Simulation summary

PBE0-D3(BJ)//ωB97X-D3(BJ) run on electron-impact ion-pair formation from gas-phase Fe(CO)(NO) yielding Fe(CO)⁺ and NO⁻ (remark: not checked against measurements) finished: thermodynamic threshold (T = 0 K) = 8.82 eV
PBE0-D3(BJ)//ωB97X-D3(BJ) run on the gas-phase dissociative electron attachment e⁻ + WCl5(PMe3) → WCl5⁻ + PMe3 (remark: not checked against measurements) finished: thermodynamic threshold (T = 0 K) = -1.66 eV
r2SCAN-D4//ωB97X-D3(BJ) run on reaction CoCl2(NH3)(g) + e⁻ → CoCl(NH3)⁺(g) + Cl(g) + 2e⁻ (remark: not checked against measurements) finished: thermodynamic threshold (T = 0 K) = 11.15 eV
PBE0-D3(BJ)//ωB97X-D3(BJ) run on gas-phase ion-pair formation e⁻ + HfCl3(acac) → HfCl3⁺ + acac⁻ + e⁻, acac: acetylacetonato (remark: not checked against measurements) finished: thermodynamic threshold (T = 0 K) = 10.53 eV